Calculated properties

bismuthinite (Bi2S3) (Pnma), sheet, 1 layer | r²SCAN+D3(BJ) | hole effective mass mh* harmonically averaged over directions 0.619 m_0
BiSbTe3 (R-3m), sheet, 3 layers | r²SCAN+D4 | hole effective mass mh* harmonically averaged over directions 1.182 m_0
Ga3STe2 (C2/m, no. 12) | LDA | hole effective mass mh* harmonically averaged over directions 0.429 m_0
Gd4LuO12Sc3 (P-1, no. 2) | PBE (remark: doubtful) | hole effective mass mh* harmonically averaged over directions 1.135 m_0
AlGaLu2O6 (R3, no. 146) | PBEsol | hole effective mass mh* harmonically averaged over directions 2.442 m_0 | Voigt–Reuss–Hill shear modulus 84.84 GPa | E_Hill 216.7 GPa | highest Γ-point phonon frequency of the simulation cell 690.2 cm^-1 | mixing energy relative to LuAlO3 and LuGaO3 in the R3c structure 8.408 meV per atom
Mg3Cd2Be3S8 (Cmm2) | PBE | hole effective mass mh* harmonically averaged over directions 0.616 m_0
SiCO4 (C2221) | RPBE | hole effective mass mh* harmonically averaged over directions 1.952 m_0
Al2GaIn2P5 (R3m, no. 160) | r²SCAN+rVV10 | hole effective mass mh* harmonically averaged over directions 0.283 m_0
Al4GaIn2O12Sc (P1, no. 1) | optB88-vdW | hole effective mass mh* harmonically averaged over directions 6.087 m_0
CsI6Li4Rb (C2/m, no. 12) | PBEsol | hole effective mass mh* harmonically averaged over directions 0.741 m_0
rutile HfO2 (P42/mnm) | PBEsol | hole effective mass mh* harmonically averaged over directions 1.988 m_0
AlNbO4 (Cmc2_1, no. 36) | LDA (remark: doubtful) | hole effective mass mh* harmonically averaged over directions 1.432 m_0
Cl6CsRbSn (F-43m, no. 216) | LDA (VWN) (remark: doubtful) | hole effective mass mh* harmonically averaged over directions 1.532 m_0
GeSb2Se4 (R3m, no. 160) | r²SCAN+rVV10 | hole effective mass mh* harmonically averaged over directions 0.164 m_0
YBiAlGaO6 (R3) | SCAN | hole effective mass mh* harmonically averaged over directions 1.614 m_0
MoSeTe (Pmma, no. 51), two-dimensional (2D) nanosheet, 1-layer | PBE+D3(BJ) | hole effective mass mh* harmonically averaged over directions 0.706 m_0
CsF4H2K (I422, no. 97) | PBE+D3(BJ) | hole effective mass mh* harmonically averaged over directions 2.963 m_0
Al5As3GaSb3 (Pm, no. 6) | mBJ | hole effective mass mh* harmonically averaged over directions 0.239 m_0
HfMg2O10Ti2Zr (Cm, no. 8) | SCAN | hole effective mass mh* harmonically averaged over directions 3.080 m_0
AgBiCl2O (Cmcm, no. 63), two-dimensional (2D) nanosheet, 1-layer | r²SCAN+D3(BJ) (remark: doubtful) | hole effective mass mh* harmonically averaged over directions 2.256 m_0
Ag4SeSO8 (F222) | PBEsol | hole effective mass mh* harmonically averaged over directions 1.231 m_0 | mixing energy relative to Ag2SO4 and Ag2SeO4 in the Fddd structure 1.893 meV per atom
Mo2S5Te3W2 (Cm, no. 8) | PBE | hole effective mass mh* harmonically averaged over directions 1.137 m_0
AgBr2Cu (R3m, no. 160) | PBE+U | hole effective mass mh* harmonically averaged over directions 0.638 m_0
ordered In0.5Ga0.5S (P6_3mc, no. 186) | LDA | hole effective mass mh* harmonically averaged over directions 0.241 m_0